Task: estimate the HSE06 (relaxed in HSE06) result for interstitial oxygen in amorphous indium zinc oxide (In:Zn = 1:3) (remark: a learned potential made the glass; not checked against measurements, and a related check on crystals missed).
Answer: standard deviation over sites of the effective correlation energy U 0.48 eV

Task: estimate the LAK + Landauer transport result for silicon incorporated on the ruthenium sublattice at the Σ5 (310) symmetric tilt grain boundary about [001] in CsCl-type RuAl (solute coverage of 3.55 nm⁻²) (remark: the same calculation in r2SCAN missed its lab check on pure metals' clean boundaries; may not be converged).
Answer: excess specific resistance relative to the clean boundary -0.070 fΩ m², ASR (area-specific resistance) 2.50 fΩ m², average probability of electron reflection 76.5 % and Landauer conductance per unit cross-sectional area 0.3063 ×10¹⁵ S/m²

Q: What does DD-PBE0 on r²SCAN geometries give for amorphous SiO2 (densified) containing one interstitial Na atom (in charge state +1, mean value across supercells) (remark: not checked against measurements; the glass is a bond-switching model)?
A: The barrier for 10 Å migration out of its deepest site is 0.90 eV.

Q: What does r²SCAN+rVV10 give for tetragonal (P42/nmc) HfO2 with Al on 6.25% of the cation sites and Nb on 6.25% of the cation sites (stress-free, one quasi-random Hf28Al2Nb2O64 cell) (remark: the tetragonal cell is distorted, and is tetragonal only on average)?
A: The calculated density is 9.799 g/cm³.

Task: estimate the r²SCAN+rVV10 result for PH3 on F-terminated monoclinic ZrO2(-111), 18.0 F per nm² (not dissociated, surface concentration 0.75E14 cm-2) (remark: the surface is metastable, as it has a lower form; a bond of the surface opens).
Answer: adsorption-induced deformation energy of the surface 0.39 eV, deformation energy of the adsorbate 0.09 eV, adsorbate-surface interaction energy relative to the deformed fragments -1.13 eV, nonlocal dispersion contribution to the adsorption energy -0.20 eV, ZPE change on adsorption 0.09 eV and highest-frequency harmonic mode of the adsorbate 2484 cm-1

Task: estimate the PBE0-D3(BJ)//ωB97X-D3(BJ) result for the gas-phase dissociation InEt2(hmds) → InEt(hmds) + C2H5 (hmds: bis(trimethylsilyl)amido) (remark: not checked against measurements).
Answer: bond dissociation energy (BDE) at 0 K 2.35 eV

Q: What does r2SCAN give for In on Si's site in NiSi [Pnma] (remark: not checked against measurements)?
A: The solution energy of In relative to bulk In and bulk Si is 1.27 eV.

Task: estimate the PBE0-D3(BJ)//ωB97X-D3(BJ) result for bond scission in a free Ag(PH3) molecule yielding Ag and PH3 (remark: not checked against measurements).
Answer: bond dissociation energy (BDE) at 0 K 0.22 eV

Q: What does ωB97M-V//ωB97X-D3(BJ) give for the gas-phase dissociation YCp3 → YCp2 + Cp (remark: not checked against measurements)?
A: The bond dissociation energy (BDE) at 0 K is 4.17 eV.

Q: What does PBE0-D3(BJ) give for the gas-phase reaction WCp2H2 + HF → WCpH2F + CpH (remark: not checked against measurements; the barrier from the reactants' complex may be much higher)?
A: The single-step enthalpy of the transition state relative to separated reactants at 298 K is 144.9 kJ/mol and the entropy of the transition state relative to the separated reactants at 298 K and 1 bar, single step is -134 J/(mol K).

Q: What does transition-state theory on ωB97M-V//r²SCAN+rVV10 give for the ligand transfer F* + GeCl4 → Cl* + GeFCl3, which hands Cl to a top Al atom (originally bonded to 3 O and 3 F) on fluorine-passivated α-Al2O3(0001) with 15.3 fluorine atoms per nm² (cell area 1.37 nm²) (remark: r2SCAN+rVV10 missed its lab check on barriers; a lower path may exist; a surface atom is also pulled from its site)?
A: The common logarithm of the reaction frequency per free site in s⁻¹ at 150 °C, gas supplied at 1 Torr is -35.4, the common logarithm of the reaction frequency per free site in s⁻¹ at 250 °C, gas supplied at 1 Torr is -28.3, the common logarithm of the reaction frequency per free site in s⁻¹ at 350 °C, gas supplied at 1 Torr is -23.4, the log10(k/s⁻¹) from the adsorbed state at 150 °C is -27.6, the log10(k/s⁻¹) from the adsorbed state at 250 °C is -19.9 and the log10(k/s⁻¹) from the adsorbed state at 350 °C is -14.7.

Q: What does r²SCAN ΔSCF on r²SCAN+rVV10 geometries give for a surface Mo atom (bonded to 10 Mo, and to Cl and Ti of the adsorbate; 1.1 Å below the adsorbate-free surface's top heavy atom) beside reacted TiCl4 (split into Cl2Ti (on Mo and O) and 2 × Cl (on Mo)) on Mo(110)-(2×1) with 0.5 ML of O in threefold hollow sites (adsorbed at an areal density of 0.89/nm²) (remark: its lab check passed, but had no case like this; other products may be lower)?
A: The binding energy Eb of the molybdenum 3d5/2 level with respect to the Fermi energy after calibration to one experimental line is 227.82 eV, the EB(Mo 3d5/2) − EB(substrate Mo 3d5/2) is -0.08 eV, the Mo 3d5/2 BE shift from the substrate line (initial-state part only) is 0.03 eV and the core-hole screening contribution to the Mo 3d5/2 BE shift relative to the substrate signal is -0.11 eV.

Task: estimate the r²SCAN+rVV10 result for wurtzite Al0.67Sc0.33N with Ti on 18.8% of the cation sites and compensating vacancies on 6.25% of the cation sites (stress-free, one quasi-random Al20Sc16Ti9N48 cell).
Answer: ε⊥(0) relative to c at fixed strain 12.16 and static dielectric constant along c at fixed strain 47.38

Task: estimate the r²SCAN ΔSCF on HSE06 geometries result for an added Cl atom (bonded to 1 Si at 2.14 Å and 1 Ga at 2.57 Å with an angle of 112°; 0.6 Å into the amorphous InGaZnO4 from the interface) at an O vacancy with added Cl (charge +1; 0.6 Å into the amorphous InGaZnO4 from the interface) in a stack of amorphous SiO2 on amorphous InGaZnO4 (remark: atoms' shifts narrowly missed their lab check; one small model of the interface; includes a wider rearrangement of the stack).
Answer: Cl 2p3/2 binding energy relative to the valence band maximum of amorphous InGaZnO4, calibrated to one measured peak 198.02 eV

Task: estimate the r²SCAN on r²SCAN+rVV10 geometries result for Nb-substituted 2H-WSe2 (P63/mmc, 12.5% of the W sublattice, 2.0×10²¹ dopants/cm³) (non-SOC calculation, bulk layered phase, ordered array of charge-neutral dopants, undoped lattice constants from r2SCAN+rVV10) (remark: the same calculation in HSE06 missed its lab check).
Answer: calculated change in Eg on adding as many holes to the undoped host in jellium 0.015 eV

Q: What does harmonic transition-state theory on rev-vdW-DF2 give for the reaction CH2* → CH* + H* on Mo/Si-terminated tetragonal MoSi2(110) (remark: this method missed its lab check on barriers)?
A: The log10(kf/s⁻¹) at 200 °C is 12.0, the log10(kf/s⁻¹) at 300 °C is 12.2, the log10(kf/s⁻¹) at 400 °C is 12.4 and the log10 of the reverse rate constant in s⁻¹ at 300 °C, per site at unit coverages is 6.6.

Q: What does HSE06+D3(BJ)//r²SCAN+rVV10 give for a 4-atom Cu cluster on Si(111), with one H on each top Si atom (lowest form found, unreacted with the surface) (remark: the same calculation in r2SCAN+rVV10 missed its lab check; an atom lies within the surface; includes the cost of raising sunken adatoms to the surface; rests on an intact structure that is metastable against reacting with the surface)?
A: The binding energy per atom relative to isolated adatoms (positive = bound) is 0.38 eV.

Q: What does r²SCAN ΔSCF on HSE06 geometries give for an In atom (bonded to 3 As at 2.67 to 2.72 Å and 1 In at 3.08 Å; 2.2 Å from the defect's centre; 6.1 Å into the In0.5Ga0.5As from the interface) at an As vacancy (charge +1; 4.8 Å into the In0.5Ga0.5As from the interface) in a stack of Al2O3/cation-terminated In0.5Ga0.5As(001) (remark: atoms' shifts narrowly missed their lab check; one small model of the interface; the alloy is an ordered stand-in)?
A: The ΔBE(In 3d) vs. the interior average of defect-free In0.5Ga0.5As is 0.18 eV.

Q: What does r²SCAN with spin–orbit coupling + Boltzmann transport with a constant relaxation time give for B2 MgTl [Pm-3m] (r2SCAN structure) (remark: the same calculation in r2SCAN missed its lab check on Hall coefficients for a constant mean free path)?
A: The ordinary low-field Hall coefficient RH at 295 K (negative for electrons) is -0.231 ×10⁻¹⁰ m³/C.

Q: What does PBE0-D3(BJ)//ωB97X-D3(BJ) give for the gas-phase dissociative electron attachment e⁻ + GeHMe → GeMe + H⁻ (remark: not checked against measurements)?
A: The thermodynamic threshold (T = 0 K) is 2.20 eV.

Q: What does PBE0-D3(BJ) give for gaseous GeMe3(OCH2CF3)?
A: The dipole moment is 2.85 D, the highest occupied molecular orbital (HOMO) energy is -7.76 eV, the calculated E_gap (HOMO-LUMO) is 7.40 eV, the zero-point energy (ZPE) is 414.2 kJ/mol, the absolute entropy at 298 K (standard state) is 488 J/(mol K) and the wavenumber of the strongest IR-active mode in the harmonic approximation is 1181 cm-1.

Q: What does r²SCAN-D4/SMD//B3LYP-D4 give for the aqueous cleavage of the Si-O bond of Si(OH)3-OSi(OH)3 (a cluster model of SiO2) by water (4 further explicit waters, in pure water, associative path) (remark: this method missed its lab check)?
A: The relative Gibbs energy of the pre-reactive complex (25 °C, separated reactants as zero) is -8.5 kJ/mol, the free energy of the adduct intermediate relative to the isolated reactants at 25 °C is 63.9 kJ/mol and the G_rel of the product complex (25 °C, reference: infinitely separated reactants) is 8.0 kJ/mol.

Task: estimate the PBEsol + harmonic transition-state theory on rescaled r²SCAN geometries and vibrations result for F migration by the interstitial mechanism in TaC [Fm-3m] (at rest F takes a site of C and pushes that atom out) (remark: not checked against measurements; one saddle of the network is mostly a move of host atoms, with an assumed prefactor; most of the impurity would be trapped at vacancies, so a measured diffusivity would be lower).
Answer: base-10 logarithm of the diffusivity D (m²/s) at 100 °C -25.8, base-10 logarithm of the diffusivity D (m²/s) at 400 °C -17.9, base-10 logarithm of the diffusivity D (m²/s) at 800 °C -14.2, activation energy for diffusion from the Arrhenius slope at 400 °C 1.31 eV and log10 of the diffusion pre-exponential factor D0 (m²/s) at 400 °C -8.1

Q: What does r²SCAN+rVV10 give for an inhibitor layer of trimethoxy(propyl)silane (bound by Si(nPr)(OMe)3 → SiC6H15O3* + ½ H2) on bare Pt(111) surface (in-plane cell area 1.67 nm², areal density of 0.6 molecules/nm²)?
A: The mean C-Pt bond length to the surface is 2.09 Å, the mean O-Pt bond length to the surface is 2.34 Å, the mean Bader charge of the largest adsorbed fragment of a molecule is 0.09 e and the change in cell dipole moment relative to the uninhibited surface, positive with the positive end outward is 1.16 e Å.

Q: What does B2GP-PLYP-D3(BJ)//ωB97X-D3(BJ) give for the gas-phase ion-pair formation e⁻ + C6F5 → C6F4⁺ (SMILES Fc1c#cc(F)c(F)c1F) + F⁻ + e⁻ (parent molecule: pentafluorophenyl radical) (remark: not checked against measurements)?
A: The thermodynamic threshold (T = 0 K) is 10.19 eV.

Task: estimate the HSE06 result for an O-site vacancy (VO) in sinoite (disilicon dinitride oxide) (charge +1, spin 1/2, about Cs symmetry, nucleus: N with 3 Si at 1.69 to 1.75 Å, 1.69 Å from the atom with the most spin, mean of 2 alike, the lower in isotropic coupling's size of 2 such) (remark: this charge is never the stable one).
Answer: spin-up minus spin-down p occupation in the atom's PAW sphere 0.035 electrons

Task: estimate the ωB97M-V/SMD//B3LYP-D4 result for the third intermediate in the aqueous cleavage of the Si-N bond of SiF3-NHSiH3 (a cluster model of silicon nitride) by water (helped by acetic acid) (3 further explicit waters, etchant at 1 mol/L, associative path; at this point: adduct).
Answer: Wiberg bond index of the Si–N bond to the leaving group 0.45, IAO charge on the central Si atom 2.00 e, IAO atomic charge on the departing N atom -0.95 e and WBI(Si–O, new bond) 0.74

Q: What does ωB97M-V//ωB97X-D3(BJ) give for the fragmentation of an isolated CF3OCH3 molecule into CF3⁻ and OCH3 upon electron attachment (parent molecule: methyl trifluoromethyl ether) (remark: not checked against measurements)?
A: The thermodynamic threshold (T = 0 K) is 2.63 eV.

Q: What does r2SCAN give for Zn at the (11-24)[1-100] symmetric tilt grain boundary in hcp Ru (one solute atom per 0.65 nm²) (remark: this method missed its lab check)?
A: The minimum segregation energy over all sites, relative to a substitutional site in bulk Ru (negative if bound) is -0.74 eV.

Task: estimate the RPBE result for the bound vacancy–hydrogen pair in Fe (iron) [Im-3m] (ferromagnetic phase, 5 Fe in the first coordination shell of H).
Answer: ħω_min of the three H normal modes (frozen host) 58 meV, intermediate ħω of the three localized H modes in a rigid host lattice 58 meV and highest of the three localised-mode energies of hydrogen (frozen host) 155 meV

Q: What does harmonic transition-state theory on r²SCAN+rVV10//rev-vdW-DF2 give for surface decomposition of CH2N* to CH2* + N* on the Al termination of Al3Ta(110) (remark: the same calculation in rev-vdW-DF2 missed its lab check on barriers)?
A: The log10(kf/s⁻¹) at 200 °C is 0.5, the log10(kf/s⁻¹) at 300 °C is 2.7, the log10(kf/s⁻¹) at 400 °C is 4.3 and the log10 of the reverse rate constant in s⁻¹ at 300 °C, per site at unit coverages is 1.4.

Q: What does transition-state theory on r²SCAN+rVV10 give for the reaction Mo(MeCp)(CO)2(NO) → O* + C8H7MoNO2* (Mo(MeCp)(CO)2(NO) = dicarbonyl(methylcyclopentadienyl)(nitrosyl)molybdenum) at a full inhibitor layer of butanethiol (bound by BuSH → C4H9S* + ½ H2; 5.6 per nm²) on TiN(100) (clean surface) (lateral cell area 1.78 nm², under 10 Pa of gas) (remark: not checked against measurements; a structure isn't fully relaxed; from a constrained structure, not a true saddle; the final products' energy is unknown; the inhibitors move aside, over an unknown barrier; the reference layer relaxed to a lower form; the top may be a constrained point on the way into the layer; with estimated vibrations)?
A: The log10 of the net rate per site in s⁻¹ at 150 °C, ignoring competing reactions is -69.3, the log10 of the net rate per site in s⁻¹ at 250 °C, ignoring competing reactions is -56.7 and the log10 of the net rate per site in s⁻¹ at 350 °C, ignoring competing reactions is -48.2.